Compound  Case  Functional  Remark  Orders of magnitude in uptake-rate ratio, TiN(100) over SiO₂, at 150 °C
bare TiN(100) versus amorphous SiO₂ with 4.1 OH per nm²  initial uptake of tricarbonyl(trimethylenemethane)ruthenium after the inhibitor (dimethylamino)trimethylsilane (100 Pa; a layer with a one-molecule gap in each cell wherever it stays), precursor supplied at 10 Pa  transition-state theory on r2SCAN+rVV10 (no better than guessing on published processes)  this method missed its lab check on sticking probabilities; first steps on ideal surfaces, not a film's selectivity; one patch of a glass that a learned potential made; the reference surface relaxed to a lower form; the slab has a lower form; this approach missed its lab check on selectivity; uptake on SiO2 is rough  17.6